r²SCAN run on Fe3PbSb2 (P-6m2, no. 187) finished: net spin moment = 1.43 Bohr magnetons per atom
r²SCAN run on Mg3Y4Al (P4/mmm, no. 123) finished: volume = 26.6 Å3/atom
PET-OMAD-S (machine-learned potential) run on RbLiTl2BrCl3 (Pm, no. 6) (remark: without LO-TO splitting) finished: highest-frequency Γ mode without LO–TO splitting = 350 1/cm
PBEsol+DMFT run on Mo3Nb (Cmcm, no. 63) finished: largest screened d-shell local moment in the paramagnetic phase = 0.078 μ_B, maximum equal-time d-shell moment = 1.758 μ_B, mass enhancement factor = 1.100
SevenNet-0 (machine-learned potential) run on TaNbWRu (P4mm, no. 99) finished: wavenumber of the lowest-lying optical phonon at the Brillouin zone centre (negative if imaginary) = 82.86 1/cm
PBEsol run on FeN4 (iron tetranitride) (P-1, no. 2) (remark: without LO-TO splitting) finished: highest-frequency Γ mode without LO–TO splitting = 1153 1/cm
PBEsol+D3(BJ) run on NaCaLuH6 (P-6, no. 174) (remark: without LO-TO splitting) finished: highest-frequency Γ mode without LO–TO splitting = 1267 1/cm
HSE06 run on MoNi5 (Cmmm, no. 65), at a pressure of 8 GPa finished: calculated E_g = 0.00 eV
HSE06 run on Ta3MoSi2 (Fmm2, no. 42) finished: enthalpy of formation = -0.57 eV per atom
PET-OMat-S (machine-learned potential) run on YAlGa (P-6m2) finished: incompressibility = 68 GPa
vdW-DF3-opt1 run on Cd2Ag3 (Immm, no. 71), uniaxially strained by -1.5% along [001] finished: electronic DOS in a window of about ±0.2 eV centered on the Fermi energy = 0.275 states/eV per atom
HSE06 run on BaTiAs2O8 (P-3) finished: volume = 14.7 Å3/atom
r²SCAN run on Y3Sc2InN6 (P2/m) finished: m_e* = 0.31 m0
SCAN run on ScAlO3 (scandium orthoaluminate) (R-3, no. 148) (remark: doubtful) finished: directional harmonic mean hole mass ⟨1/m_h*⟩⁻¹ = 2.018 m0
HSE12 run on SnGe4Pb (P3m1) finished: calculated E_g = 0.00 eV
HSE06 run on Pb2Zn2S3Se (R-3m, no. 166) finished: calculated minimum direct band gap = 1.307 eV
r²SCAN run on In4Al2NAs5 (Pm) finished: enthalpy of formation = -0.33 eV per atom
TM run on BeZn2S3 (Imm2, no. 44), at a pressure of 9 GPa finished: volume = 16.0 Å3/atom
HSE06 run on SrAlGaB2O7 (R3), +3% biaxial strain in the (0001) plane, other dimensions held (remark: without LO-TO splitting) finished: highest-frequency Γ mode without LO–TO splitting = 1245 1/cm
r²SCAN run on Ag2NiSn (P4/mmm), on the lattice of Cu2NiSn finished: direction-averaged ρλ = 7.886 10⁻¹⁶ Ω m², ρλ figure of merit for basal-plane transport = 7.542 10⁻¹⁶ Ω m², out-of-plane (c-axis) ρλ product = 8.678 10⁻¹⁶ Ω m²
PBEsol run on RbAlGeBr6 (P312, no. 149) finished: calculated E_g = 3.03 eV
PBEsol run on ordered Ba0.5Ca0.5N2 (C2, no. 5) finished: volume = 15.0 Å3/atom
PET-OMAD-S (machine-learned potential) run on Hf5Ga2C3 (R-3m) finished: enthalpy of formation = -0.86 eV per atom
PBEsol run on Hf3Nb3Pd2 (Immm, no. 71) finished: enthalpy of formation = -0.22 eV per atom